clean NiAl(110) surface, C atom (in CO; bonded to O, and to Ni of the surface) of reacted COS (split into CO (on Ni) and S (on Al and Ni)), surface coverage 1.08 nm⁻² | PBEsol ΔSCF on r2SCAN+rVV10 geometries (remark: its lab check passed, but had no case like this; other products may be lower) | binding energy Eb of the carbon 1s level with respect to the Fermi energy after calibration to one experimental line: 286.22 eV
amorphous SiO2 surface with OH at an areal density of 4.1 nm⁻², C atom (in C6H16N, which has no bond to the surface; bonded to 3 H and C; one of 3 alike) of reacted NEt3 (turned into C6H16N (with H from the slab, with no bond to the surface)), surface coverage 0.69 nm⁻² | r2SCAN ΔSCF on r2SCAN+rVV10 geometries (remark: its lab check passed, but had no case like this; one small patch, and a learned potential made the glass; the surface is metastable, as it has a lower form; other products may be lower) | C 1s XPS peak position on a binding-energy scale zeroed at the adsorbate-free surface's vacuum level and calibrated with one measured line: 290.85 eV
gaseous 1,5-cyclooctadiene (cod), C atom (bonded to 2 H and 2 C; one of 4 alike), isolated molecule | RPBE ΔSCF on r2SCAN+rVV10 geometries | C 1s XPS binding energy on the vacuum scale with single-line experimental calibration: 290.41 eV | C 1s binding energy shift relative to C bonded to 4 H in gas-phase CH4: -0.43 eV
bare (0001) face of beta-Si3N4, C atom (in C3H8Si; bonded to 3 H and Si; one of 2 alike) of reacted SiMe3Cl (split into C3H8Si (on N and Si), H (on N) and Cl (on Si)), surface coverage 0.67 nm⁻² | PBEsol ΔSCF on r2SCAN+rVV10 geometries (remark: its lab check passed, but had no case like this; the surface is metastable, as it has a lower form; other products may be lower) | C 1s XPS peak position on a binding-energy scale zeroed at the adsorbate-free surface's vacuum level and calibrated with one measured line: 289.48 eV
clean C54 TiSi2(001) surface, C atom (bonded to H and 2 C) of intact adsorbed pyrrole, surface coverage 0.64 nm⁻² | r2SCAN ΔSCF on r2SCAN+rVV10 geometries (remark: its lab check passed, but had no case like this; the thin slab distorts; the surface is metastable, as it has a lower form) | binding energy Eb of the carbon 1s level with respect to the Fermi energy after calibration to one experimental line: 284.58 eV
bare, unpassivated NiSi(010) (space group No. 62, Pnma setting, b shortest), C atom (bonded to 3 H and Zn, and to Ni of the surface) of intact adsorbed ZnMe2, surface coverage 0.89 nm⁻² | PBEsol ΔSCF on r2SCAN+rVV10 geometries (remark: its lab check passed, but had no case like this; the thin slab distorts; the surface is metastable, as it has a lower form; at best metastable, as a reacted form is lower) | binding energy Eb of the carbon 1s level with respect to the Fermi energy after calibration to one experimental line: 283.32 eV
gaseous (diethylamino)trimethylsilane (SiMe3(NEt2)), C atom (bonded to 3 H and C; one of 2 alike), free molecule | r2SCAN ΔSCF on r2SCAN+rVV10 geometries | C 1s XPS binding energy on the vacuum scale with single-line experimental calibration: 290.21 eV | C 1s binding energy shift relative to C bonded to 4 H in gas-phase CH4: -0.63 eV | initial-state component of the C 1s binding energy shift with respect to C coordinated by 4 H atoms in gaseous CH4: 0.11 eV | C 1s BE shift due to final-state effects, referenced to C with 4 bonded H neighbors in CH4 vapor: -0.74 eV
pristine cobalt (0001) substrate, C atom (in CH3; bonded to 3 H, and to 3 Co of the surface; one of 2 alike) of reacted GaMe3 (split into CH3Ga (on Co) and 2 × CH3 (on Co)), surface coverage 1.19 nm⁻² | r2SCAN ΔSCF on r2SCAN+rVV10 geometries (remark: its lab check passed, but had no case like this; other products may be lower) | binding energy Eb of the carbon 1s level with respect to the Fermi energy after calibration to one experimental line: 283.86 eV
Ir(111), with a quarter layer of O in fcc hollows (2×2), C atom (bonded to 3 H and N; one of 8 alike) of intact adsorbed Hf(NMe2)4, coverage 0.98 per nm² | r2SCAN ΔSCF on r2SCAN+rVV10 geometries (remark: its lab check passed, but had no case like this) | binding energy Eb of the carbon 1s level with respect to the Fermi energy after calibration to one experimental line: 284.37 eV
clean TiN(100) surface, C atom (bonded to 3 H and N; one of 8 alike) of intact adsorbed Hf(NMe2)4, surface coverage 0.86 nm⁻² | r2SCAN ΔSCF on r2SCAN+rVV10 geometries (remark: its lab check passed, but had no case like this; the hole is probably overscreened in this small cell) | binding energy Eb of the carbon 1s level with respect to the Fermi energy after calibration to one experimental line: 286.67 eV
pristine ruthenium (0001) substrate, C atom (bonded to 3 H and Si; one of 3 alike) of intact adsorbed SiMe3(OEt), surface coverage 0.99 nm⁻² | RPBE ΔSCF on r2SCAN+rVV10 geometries (remark: its lab check passed, but had no case like this; at best metastable, as a reacted form is lower; the hole is probably overscreened in this small cell; a charge-transfer final state, so the main line may lie higher) | binding energy Eb of the carbon 1s level with respect to the Fermi energy after calibration to one experimental line: 285.10 eV
pristine molybdenum (110) substrate, C atom (bonded to H and 2 C, and to Mo of the surface; C-C 1.44 to 1.47 Å, C-surface Mo 2.15 Å) of intact adsorbed thiophene, surface coverage 0.89 nm⁻² | RPBE ΔSCF on r2SCAN+rVV10 geometries (remark: its lab check passed, but had no case like this; at best metastable, as a reacted form is lower) | binding energy Eb of the carbon 1s level with respect to the Fermi energy after calibration to one experimental line: 284.05 eV